Computed values

| Compound | Case | Functional | Remark | Trap energy E_T − E_V for the +3/+1 transition, with respect to the a-In2O3 valence band [eV] |
|---|---|---|---|---|
| Al_In with added H near the a-HfO2/a-In2O3 interface | at a depth of 3.0 Å in amorphous In2O3 from interface 1 | DFT-HSE06 | one site in one model; the glass itself may hold the carrier; this method missed its lab check | 1.46 |